Computed values

[PBE+rVV10L] Mn9Ag2IrN3 (manganese silver iridium nitride) in P-3m1, trigonal (remark: doubtful: it includes the strain energy of another functional's geometry): formation energy = -0.13 eV per atom
[LAK] YGaSc3InN6 in Cm (remark: doubtful: it includes the strain energy of another functional's geometry): formation energy = -1.30 eV per atom
[RPBE] molybdenum monophosphide in P-6m2, hexagonal (remark: doubtful: it includes the strain energy of another functional's geometry): formation energy = -0.62 eV per atom
[PET-MAD-S 1.6 (machine-learned potential)] Na4MgTe2BrCl in I4mm, tetragonal: formation energy = -1.38 eV per atom